Calculated properties

wurtzite GaN, B_N defect, charge state -1, 1 unpaired electron by r²SCAN -> smallest eigenvalue of the on-site force-constant matrix of B 15.2 eV/Å², B self-force constant in the principal direction of intermediate stiffness 17.4 eV/Å², on-site IFC of B (stiffest axis) 19.1 eV/Å²